α-cristobalite SiO₂(101) with 4.9 Si-CH₃ per nm² and adsorbed W(CO)₆, undissociated, 0.61 molecules/nm² / HSE06-D3//r2SCAN+rVV10 (remark: not checked against measurements) / adsorption energy (negative if bound) -0.44 eV